Simulation summary

Compound & Symmetry & System & Theory & Remark & Result \\
\hline
alpha-quartz SiO$_2$ & P3$_2$21 & Hf–Sn defect pair (Hf$_\text{Si}$–Sn$_\text{Si}$), charge +1, spin 1/2, about C1 symmetry, nucleus: Hf with 6 O at 1.89 to 2.76 Å, part of the defect, 2.28 Å from the atom with the most spin & r2SCAN on HSE06 geometries & - & net spin on the atom (in its Voronoi cell) -0.014 electrons \\
elementary step Al(CH$_3$)$_2$Cl* → Al(CH$_3$)$_2$* + Cl* on RhAl(110) (Al/Rh termination, F precoverage 11.9 nm⁻²) & - & A = 1.01 nm² & harmonic transition-state theory on optB88-vdW//rev-vdW-DF2 & the same calculation in rev-vdW-DF2 missed its lab check on clean surfaces' barriers; the layer has a lower arrangement that the search missed; the surface itself rearranges; may include a further rebuilding of the surface; any barrier to entering the layer is left out; may be too fast, as any rise to the separated fragments isn't counted & log10 of the reaction probability per collision from the gas (300 °C, if the layer doesn't block it) 0.0 \\
substrate-free Hf$_{0.5}$Zr$_{0.5}$O$_2$ film with a thickness of 6 cation layers, cut parallel to the (001) plane of the polar Pca21 crystal & - & polar axis c, Hf and Zr in alternate planes, 1×2 cell, with 2 × (OH⁻ added on the positive face and H⁺ added on the negative face), doped with 1 N for O and 1 F for O per 53 Å² cell, dopants in the outermost cation layer at the polarization's negative face & PBEsol on r2SCAN+rVV10 geometries & the same calculation in r2SCAN+rVV10 missed its lab check & segregation energy from the film's middle (negative if favorable) -1.603 eV per N \\
amorphous multicomponent oxide with In, Ga and Zn cations in a mole ratio of 1:4:1 & - & O atom (bonded to 3 Ga; 3.45 Å from the defect) at interstitial H (charge +1; as a hydroxyl; nearest metals Ga at 2.5 Å, Ga at 2.5 Å, Ga at 2.8 Å, Ga at 2.8 Å and In at 3.0 Å) & DFT-r2SCAN & not checked against measurements; a learned potential made the glass; without the cell's charged background, about 0.2 eV higher per unit of positive charge; with the core hole its sign may differ & initial-state O 1s binding-energy shift (relative to its element's mean in the defect-free film) 0.03 eV; initial-state O 1s binding-energy shift (relative to the same atom without the defect) 0.05 eV \\
hydroxylated m-HfO$_2$($\bar{1}$11) surface with 2.3 nm⁻² terminal and 2.3 nm⁻² bridging OH & - & reaction O-H* + AlBr3 → O-AlBr2* + HBr (first ligand exchange), simulation cell of area 1.31 nm² & HSE06-D3(BJ)//r2SCAN+rVV10 & r2SCAN+rVV10 missed its lab check on barriers; a lower path may exist; other bonds change too; the saddle covers only part of the step; the saddle may be that of another motion & activation barrier (from the start of the path) 1.03 eV; transition-state energy (relative to the separated reactants) -2.47 eV; overall barrier (largest rise from any state to a later one, desorption included) 1.33 eV \\
reaction Al(N(CH3)2)3* → Al(N(CH3)2)2* + N(CH3)2* on Al-terminated θ-CuAl2(001) precovered with 2.2 hfac per nm² & - & 1.83 nm² cell, hfac: hexafluoroacetylacetonate & harmonic transition-state theory on rev-vdW-DF2 & this method missed its lab check on clean surfaces' barriers; the layer has a lower arrangement that the search missed; the surface itself rearranges; the layer rearranges into a higher form than its reference, and a lower one may exist; the search may have missed a lower arrangement of the layer; may be too fast, as any rise to the separated fragments isn't counted & log10 of the reaction probability per collision from the gas (300 °C, if the layer doesn't block it) -12.8 \\
TiGe$_2$ & Fddd & (001) surface, C54 structure, axes b < a < c, 17.5 Å slab, relaxed in the 1×1 cell, cut between atomic planes 2.19 Å apart, with Ti and Ge outermost on both sides & DFT-r2SCAN & the slab may have begun to change phase, so it may depend on the thickness & work function 4.17 eV \\
interstitial H in amorphous In-Ga-Zn oxide (In:Ga:Zn = 2:2:1) & - & mean over sites & HSE06 + transition-state theory with r2SCAN prefactors & a learned potential made the glass; not checked against measurements; leaves out hops that are too fast for the theory, which lowers the mean & log10 of the lowest-barrier hop's rate per second (charge +1, the proton moves to another O, at 250 °C) 7.2; log10 of the lowest-barrier hop's rate per second (charge +1, the proton moves to another O, at 400 °C) 8.5 \\
reduced-density amorphous InGaZnO$_4$ (ρ = 5.24 g cm⁻³) & - & O atom (of a hydroxyl; neighbours In at 2.20 Å (which has 6 O), In at 2.22 Å (6 O), In at 2.22 Å (6 O); H at 0.982 Å; 0.98 Å from the defect) at interstitial H (charge +1; as a hydroxyl; nearest metals Zn at 2.4 Å, Zn at 2.4 Å, In at 2.7 Å, In at 2.7 Å and In at 2.7 Å), broadened by 1 eV, energy scale aligned to the experimental peak of ZnO & r2SCAN with half a core hole & not checked against measurements; a learned potential made the glass & peak cross-section of the O K-edge absorption (1st of 2 peaks) 0.73 Mb; peak cross-section of the O K-edge absorption (2nd of 2 peaks) 1.56 Mb \\
CpRh(C4H6) + CH$_3$OH gas-phase protolysis to Rh(CH$_2$CHCHCH$_2$)(CH$_3$O) + CpH & - & - & ωB97M-V//ωB97X-D3(BJ) & this method missed its lab check on activation energies; the saddle lies below the separated products & activation enthalpy at 298 K (from separated reactants, singlet path) 134.7 kJ/mol \\
O vacancy near the interface of amorphous Al$_2$O$_3$ on monolayer MoS$_2$ & - & layer: amorphous Al$_2$O$_3$, distance from interface 1: 6.2 Å, bonded atoms: 3 Al & HISS & one site in one model; one charge is only metastable; the same calculation in HSE06 missed its lab check & transition level above valence band of monolayer MoS2 (+1/0) 2.80 eV \\
single F-for-Ni substitution in the top atomic plane of a ferromagnetic Ni(100) slab & - & relaxed F position: off-site & RPBE on rescaled rev-vdW-DF2 geometries & the same calculation in rev-vdW-DF2 missed its lab check on pure metals & substitution energy (F taken from gaseous HF minus ½ H2, Ni returned to ferromagnetic solid Ni) 0.10 eV; segregation energy (from the like site 5.2 Å deep, negative if this site is favored) -3.11 eV \\
reaction Al(CH3CH(CH2)CH3)3* → Al(CH3CH(CH2)CH3)2* + CH3CH(CH2)CH3* on Al/Ni-terminated NiAl(110) precovered with 3.0 (EtCp) per nm² & - & A = 1.64 nm² & harmonic transition-state theory on rev-vdW-DF2 & this method missed its lab check on clean surfaces' barriers; only an estimate, as no saddle converged; may be too fast, as any rise to the separated fragments isn't counted & log10 of the forward rate constant in s⁻¹ (200 °C) -18.9; log10 of the forward rate constant in s⁻¹ (300 °C) -13.7; log10 of the forward rate constant in s⁻¹ (400 °C) -10.0; log10 of the reaction probability per collision from the gas (300 °C, if the layer doesn't block it) -25.1 \\
α-Al$_2$O$_3$ & R$\bar{3}$c & Ge–Mg defect pair (Ge$_\text{Al}$–Mg$_\text{Al}$), charge +1, spin 1/2, about C1 symmetry, nucleus: O with 3 Al at 1.85 to 2.22 Å and 1 Mg at 2.01 Å, with the most spin & DFT-HSE06 & HSE06, which gave the structure, may spread the hole too far & isotropic ¹⁷O hyperfine coupling a -40.2 MHz; axial ¹⁷O hyperfine coupling b (A∥ = a + 2b) -107 MHz; quadrupole coupling eQVzz/h of ¹⁷O -12.6 MHz; field-gradient asymmetry η 0.12; net spin on the atom (in its Voronoi cell) 0.680 electrons; net s spin on the atom (in its PAW sphere) 0.010 electrons \\
surface step Al(CH$_3$)Br* → AlBr* + CH$_3$* on Al-terminated ZrAl$_3$(110) with the D0₂₃ structure & - & - & RPBE//rev-vdW-DF2 & this method puts whole depositions too far uphill & reaction energy (each species adsorbed separately) 0.32 eV \\
polar orthorhombic (Pca21) HfO2 with N on 1.56% of the anion sites and H on 1.56% of the anion sites & - & stress-free, Hf32O62NH cell & DFT (LDA) & not checked against measurements & Hill bulk modulus 239 GPa; Hill shear modulus 119 GPa \\